Simulation summary

crystal  symmetry  functional  result  measured
copper mercury indium sulfide (CuHg2InS4)  Pmn21  r2SCAN meta-GGA  D_calc 6.24 g/cm3; ΔE vs. competing phases 15 meV/atom; atomization energy per atom 2.80 eV per atom; DOS(EF) 0.00 per eV per atom  -
La3Ni2Sn3 intermetallic  Cmcm  DFT (PBEsol)  D_calc 7.66 g/cm3; ΔE vs. competing phases 29 meV/atom; DOS(EF) 0.56 per eV per atom  -
calcite-type GaBO3  R-3c  r2SCAN meta-GGA  D_calc 4.96 g/cm3; ΔE vs. competing phases -29 meV/atom; atomization energy per atom 5.82 eV per atom  -
Zr2Ir intermetallic  I4/mcm  r2SCAN+rVV10  D_calc 10.29 g/cm3; atomization energy per atom 7.23 eV per atom; DOS(EF) 1.01 per eV per atom  -
niobium palladium phosphide (Nb5Pd4P4)  I4/m  r2SCAN meta-GGA  D_calc 8.62 g/cm3; ΔE vs. competing phases 18 meV/atom; atomization energy per atom 5.60 eV per atom; DOS(EF) 0.41 per eV per atom  -
bismuth manganese niobium oxide (Bi3MnNb12O36)  P1  r2SCAN meta-GGA  D_calc 5.88 g/cm3; ΔE vs. competing phases 36 meV/atom; atomization energy per atom 6.26 eV per atom  -
β-mercuric chromate  -  r2SCAN meta-GGA  D_calc 5.84 g/cm3; ΔE vs. competing phases -20 meV/atom; atomization energy per atom 3.87 eV per atom  HgCrO4 (monoclinic): density 6.06 g/cm³ (298 K)
Sc2RuZn3 intermetallic  R-3m  r2SCAN meta-GGA  D_calc 6.63 g/cm3; ΔE vs. competing phases 6 meV/atom; atomization energy per atom 3.59 eV per atom; DOS(EF) 0.56 per eV per atom  -
lead bismuth selenide (Pb7Bi4Se13)  C2/m  r2SCAN meta-GGA  D_calc 7.68 g/cm3; ΔE vs. competing phases 5 meV/atom; atomization energy per atom 3.14 eV per atom  density 8.06 g/cm³ (monoclinic, single crystal, 100 K, calculated from X-ray cell, X-ray diffraction)
silver magnesium aluminum telluride (AgMg2AlTe4)  I-42m  r2SCAN+rVV10  D_calc 4.53 g/cm3; ΔE vs. competing phases 6 meV/atom; atomization energy per atom 3.28 eV per atom  -
lanthanum manganese tin oxide (La17MnSn6O36)  P1  r2SCAN meta-GGA  D_calc 5.96 g/cm3; ΔE vs. competing phases 122 meV/atom; atomization energy per atom 6.25 eV per atom  -
Sc5SbTe5  C2/m  r2SCAN meta-GGA  D_calc 5.41 g/cm3; atomization energy per atom 4.45 eV per atom; DOS(EF) 0.42 per eV per atom  -
lithium cobalt phosphate  Pnma  r2SCAN+U  D_calc 3.77 g/cm3; ΔE vs. competing phases -4 meV/atom  -
ReCu63  Fm-3m  r2SCAN meta-GGA  D_calc 9.44 g/cm3; ΔE vs. competing phases 33 meV/atom; atomization energy per atom 3.92 eV per atom; DOS(EF) 0.35 per eV per atom  -
tungsten silicide (WSi)  P213  r2SCAN meta-GGA  D_calc 12.26 g/cm3; ΔE vs. competing phases 78 meV/atom; atomization energy per atom 6.48 eV per atom; DOS(EF) 0.52 per eV per atom  -
strontium zirconium nitride (Sr4ZrN4)  P-1  r2SCAN meta-GGA  D_calc 4.65 g/cm3; ΔE vs. competing phases -50 meV/atom; atomization energy per atom 4.69 eV per atom  -
GaAl16As15S48  Cm  optB86b-vdW  D_calc 3.03 g/cm3; ΔE vs. competing phases 54 meV/atom  -
Hf8TaTe7Se32  C2/m  vdW-DF-cx  D_calc 6.79 g/cm3; ΔE vs. competing phases 66 meV/atom  -
Ca3YNi8  R3m  DFT-LDA  D_calc 6.67 g/cm3; ΔE vs. competing phases 2 meV/atom; DOS(EF) 1.22 per eV per atom  -
Zr(HPO4)2  I41cd  r2SCAN meta-GGA  D_calc 2.71 g/cm3; ΔE vs. competing phases 2 meV/atom; atomization energy per atom 5.51 eV per atom  Zr(HPO4)2 (α): density 2.62 g/cm³
GdAg2 intermetallic  I4/mmm  r2SCAN meta-GGA  D_calc 9.49 g/cm3; ΔE vs. competing phases -24 meV/atom; atomization energy per atom 3.50 eV per atom; DOS(EF) 0.36 per eV per atom  -
magnesium niobium oxide (Mg2Nb2O7)  C2/m  r2SCAN meta-GGA  D_calc 3.88 g/cm3; ΔE vs. competing phases 65 meV/atom; atomization energy per atom 6.22 eV per atom  -
Ag2SnTe2S  Cc  r2SCAN meta-GGA  D_calc 5.74 g/cm3; ΔE vs. competing phases 47 meV/atom; atomization energy per atom 2.93 eV per atom  -
Mg4Al6O12S  I-43m  r2SCAN meta-GGA  D_calc 2.58 g/cm3; ΔE vs. competing phases 45 meV/atom; atomization energy per atom 5.92 eV per atom  -